Calculated properties

formula; space group; functional; result
In2CaP2; P63/mmc, no. 194; r2SCAN, without spin-orbit coupling, averaged at 300 K; ⟨m_h*⟩ 0.22 mₑ
MoTiHf; P3m1, no. 156; DFT-PBEsol; "electron-phonon-coupling-weighted log-average phonon energy 12.1 meV; clean-limit London penetration depth 64 nm; clean-limit coherence length 57 nm; relative width of the superconducting gap distribution on the Fermi surface 47 %; λ × mean-squared phonon energy 188 meV²; pair-breaking current density in the absence of defects 44 MA/cm²"
Mg3Ni20P6; Fm-3m; r2SCAN, at 300 K with vibrations; r2SCAN volume at 300 K including vibrational effects 11.61 Å³ per atom
CaRhH3; Pm-3m; isotropic Eliashberg theory in PBEsol; superconducting transition temperature from isotropic Eliashberg theory 0.0 K